DFT results

With B2GP-PLYP-D3(BJ)//ωB97X-D3(BJ), we obtain for the gas-phase ion-pair formation e⁻ + SiF(NCO) → SiF⁺ + NCO⁻ + e⁻ (remark: not checked against measurements) a thermochemical threshold energy at 0 K of 8.74 eV.
With CCSD(T)//ωB97X-D3(BJ), we obtain for the gas-phase electron-impact dissociative ionization SnS2 + e⁻ → S⁺ + SnS + 2e⁻ (remark: not checked against measurements) a thermochemical threshold energy at 0 K of 12.53 eV.
Calculations on dissociative electron capture by gaseous BCl2(NH3) to give BCl(NH3) + Cl⁻ with r2SCAN-D4//ωB97X-D3(BJ) (remark: not checked against measurements) yield a thermochemical threshold energy at 0 K of 1.08 eV.
Calculations on the dipolar dissociation (DD) channel e⁻ + IrF(CO)2 → F⁻ + [Ir(CO)2]⁺ + e⁻ (gas phase) with CCSD(T)//ωB97X-D3(BJ) (remark: not checked against measurements; a ground state's spin is unsure) yield a thermochemical threshold energy at 0 K of 9.82 eV.
With r2SCAN-D4//ωB97X-D3(BJ), we obtain for dissociative electron capture by gaseous SeH(NH2) to give Se(NH2) + H⁻ (remark: not checked against measurements) a thermochemical threshold energy at 0 K of 2.04 eV.
Calculations on the gas-phase dissociative electron attachment e⁻ + Ru(CO)4(NCMe) → Ru(CO)4⁻ + MeCN (NCMe: acetonitrile) with B2GP-PLYP-D3(BJ)//ωB97X-D3(BJ) (remark: not checked against measurements) yield a thermochemical threshold energy at 0 K of -1.03 eV.
With r2SCAN-D4//ωB97X-D3(BJ), we obtain for the gas-phase dissociative ionization e⁻ + P(iPr)Cl2 → PCl2 + iPr⁺ + 2 e⁻ (remark: not checked against measurements) a thermochemical threshold energy at 0 K of 9.89 eV.
Calculations on the gas-phase dissociative electron attachment e⁻ + TiCl3(OMe) → TiCl2(OMe) + Cl⁻ with CCSD(T)//ωB97X-D3(BJ) (remark: not checked against measurements; some of this molecule's thresholds have a large triples correction) yield a thermochemical threshold energy at 0 K of 0.58 eV.
With CCSD(T)//ωB97X-D3(BJ), we obtain for dissociative electron capture by gaseous SeBr2 to give SeBr + Br⁻ (remark: not checked against measurements) a thermochemical threshold energy at 0 K of -1.32 eV.
Calculations on the gas-phase dissociative electron attachment e⁻ + SiCl2(NHtBu) → SiCl2⁻ + NHtBu with PBE0-D3(BJ)//ωB97X-D3(BJ) (remark: not checked against measurements) yield a thermochemical threshold energy at 0 K of 1.33 eV.
Calculations on the gas-phase electron-impact dissociative ionization Ta(O)H2 + e⁻ → H⁺ + Ta(O)H + 2e⁻ with CCSD(T)//ωB97X-D3(BJ) (remark: not checked against measurements; some of this molecule's thresholds have a large triples correction; a ground state's spin is unsure) yield a thermochemical threshold energy at 0 K of 16.90 eV.
With B2GP-PLYP-D3(BJ)//ωB97X-D3(BJ), we obtain for the gas-phase dissociative electron attachment e⁻ + SeHEt → SeH + C2H5⁻ (remark: not checked against measurements) a thermochemical threshold energy at 0 K of 2.89 eV.
With B2GP-PLYP-D3(BJ)//ωB97X-D3(BJ), we obtain for the gas-phase dissociative electron attachment e⁻ + Mo(NtBu)2(NMe2) → Mo(NtBu)(NMe2)⁻ + NtBu (remark: not checked against measurements; spin-contaminated) a thermochemical threshold energy at 0 K of 4.53 eV.
Calculations on the gas-phase electron-impact dissociative ionization SnF2(OH) + e⁻ → F⁺ + SnF(OH) + 2e⁻ with B2GP-PLYP-D3(BJ)//ωB97X-D3(BJ) (remark: not checked against measurements) yield a thermochemical threshold energy at 0 K of 19.96 eV.
With PBE0-D3(BJ)//ωB97X-D3(BJ), we obtain for the gas-phase dissociative electron attachment e⁻ + n-C3F7I → CF3CFCF2I⁻ (as loosely held pieces) + F (parent molecule: heptafluoro-1-iodopropane) (remark: not checked against measurements) a thermochemical threshold energy at 0 K of 1.31 eV.
With r2SCAN-D4//ωB97X-D3(BJ), we obtain for the gas-phase dissociative ionization e⁻ + Ge(vinyl)4 → Ge(vinyl)3 + C2H3⁺ + 2 e⁻ (remark: not checked against measurements) a thermochemical threshold energy at 0 K of 12.02 eV.
Calculations on the gas-phase DI process e⁻ + NbF5(AsH3) → 2e⁻ + NbF5⁺ + AsH3 with B2GP-PLYP-D3(BJ)//ωB97X-D3(BJ) (remark: not checked against measurements) yield a thermochemical threshold energy at 0 K of 13.72 eV.
With r2SCAN-D4//ωB97X-D3(BJ), we obtain for Br-atom loss on electron ionization of gaseous TaOBr2 (products: TaOBr⁺ + Br + 2 e⁻) (remark: not checked against measurements) a thermochemical threshold energy at 0 K of 12.48 eV.
With CCSD(T)//ωB97X-D3(BJ), we obtain for dissociative electron capture by gaseous ScCl2I to give ScCl2⁻ and atomic iodine (remark: not checked against measurements; spin-contaminated) a thermochemical threshold energy at 0 K of 2.17 eV.
With B2GP-PLYP-D3(BJ)//ωB97X-D3(BJ), we obtain for the gas-phase ion-pair formation e⁻ + YMe2(OH) → YMe(OH)⁺ + CH3⁻ + e⁻ (remark: not checked against measurements) a thermochemical threshold energy at 0 K of 8.44 eV.
Calculations on the gas-phase dissociative ionization e⁻ + Se(NMe2)(OH) → Se(NMe2)⁺ + OH + 2 e⁻ with B2GP-PLYP-D3(BJ)//ωB97X-D3(BJ) (remark: not checked against measurements) yield a thermochemical threshold energy at 0 K of 10.16 eV.
With r2SCAN-D4//ωB97X-D3(BJ), we obtain for the gas-phase ion-pair formation e⁻ + SiMe3(nPr) → SiMe3⁺ + nPr⁻ + e⁻ (remark: not checked against measurements) a thermochemical threshold energy at 0 K of 9.94 eV.
Calculations on the gas-phase dissociative electron attachment e⁻ + Ge(OH)(OiPr) → Ge(OiPr) + OH⁻ with CCSD(T)//ωB97X-D3(BJ) (remark: not checked against measurements) yield a thermochemical threshold energy at 0 K of 2.78 eV.
With CCSD(T)//ωB97X-D3(BJ), we obtain for the gas-phase DI process e⁻ + Ru(CO)3(N2) → 2e⁻ + Ru(CO)2(N2)⁺ + CO (remark: not checked against measurements; a large triples correction) a thermochemical threshold energy at 0 K of 9.03 eV.
With r2SCAN-D4//ωB97X-D3(BJ), we obtain for the gas-phase dissociative ionization e⁻ + SnH3(vinyl) → SnH2(vinyl)⁺ + H + 2 e⁻ (remark: not checked against measurements) a thermochemical threshold energy at 0 K of 10.15 eV.
With r2SCAN-D4//ωB97X-D3(BJ), we obtain for the formation of the loosely bound complex SnCl(OH2)⁻ and a free Cl atom by DEA to SnCl2(OH2) in the gas phase (remark: not checked against measurements) a thermochemical threshold energy at 0 K of 2.79 eV.
With B2GP-PLYP-D3(BJ)//ωB97X-D3(BJ), we obtain for ion-pair production in the gas phase (e + Si(CF3)Cl2 → SiCl2⁺ + CF3⁻ + e) (remark: not checked against measurements) a thermochemical threshold energy at 0 K of 9.53 eV.
Calculations on dissociative electron attachment to gas-phase SiCl producing Si⁻ and Cl with PBE0-D3(BJ)//ωB97X-D3(BJ) (remark: not checked against measurements) yield a thermochemical threshold energy at 0 K of 2.97 eV.
Calculations on the gas-phase dissociative ionization e⁻ + InEtCl2 → InCl2 + C2H5⁺ + 2 e⁻ with B2GP-PLYP-D3(BJ)//ωB97X-D3(BJ) (remark: not checked against measurements) yield a thermochemical threshold energy at 0 K of 10.54 eV.
Calculations on the gas-phase dissociative ionization e⁻ + GaCl(OEt) → GaCl⁺ + OEt + 2 e⁻ with CCSD(T)//ωB97X-D3(BJ) (remark: not checked against measurements; a structure keeps a stray imaginary mode) yield a thermochemical threshold energy at 0 K of 11.45 eV.
Calculations on the gas-phase dissociative ionization e⁻ + Ir(EtCp)(C2H4)2 → Ir(EtCp)(C2H4)⁺ + C2H4 + 2 e⁻ with PBE0-D3(BJ)//ωB97X-D3(BJ) (remark: not checked against measurements) yield a thermochemical threshold energy at 0 K of 8.79 eV.
Calculations on the gas-phase ion-pair formation e⁻ + InMeF → InF⁻ + CH3⁺ + e⁻ with B2GP-PLYP-D3(BJ)//ωB97X-D3(BJ) (remark: not checked against measurements) yield a thermochemical threshold energy at 0 K of 10.02 eV.